First-principles data

| Compound | Space group | Theory | K_0 [GPa] |
|---|---|---|---|
| Be2Ge2P3Sb | C2, no. 5 | HSE06 hybrid DFT | 82 |
| VPd | P4/mmm | HSE06 hybrid DFT | 220 |
| BNbO4 | I-4 | PET-OMat-S (machine-learned potential) | 94 |
| Pd3CoSi8 | Pm-3m, no. 221 | DFT (PBEsol) | 153 |